hydroxylated monoclinic HfO2(-111), with 2.3 terminal OH and 2.3 bridging OH per nm², F atom (in ClF, which has no bond to the surface; bonded to Cl; accepting an H bond from O) of reacted ClF3 (split into ClF2 (on Hf) and F (on Hf)), coverage 0.76 per nm²; PBEsol ΔSCF on r2SCAN+rVV10 geometries (remark: not checked against measurements; other products may be lower; less sure, as electrons probably drifted into a level that the hole pulls down); ΔBE F 1s vs. gaseous ClF₃ reference averaged over 3 F atoms bonded to Cl: -2.86 eV
H–Si(100)(2×1) with one Si–H bond per dimer atom, F atom (in F2S; bonded to S; one of 2 alike) of reacted SF4 (split into F2S (on Si) and 2 × F (on Si)), at a coverage of 0.85/nm²; PBEsol ΔSCF on r2SCAN+rVV10 geometries (remark: not checked against measurements; other products may be lower); ΔBE F 1s vs. gaseous SF₄ reference averaged over 4 F atoms bonded to S: -4.59 eV
pristine In₀.₅Ga₀.₅As (110) facet, F atom (bonded to As of the surface) of reacted XeF2 (split into Xe (with no bond to the surface), F (on Ga) and F (on As)), at a coverage of 0.69/nm²; PBEsol ΔSCF on r2SCAN+rVV10 geometries (remark: not checked against measurements; the alloy is an ordered stand-in; other products may be lower); F 1s binding energy shift relative to F bonded to Xe in gas-phase XeF₂: -2.27 eV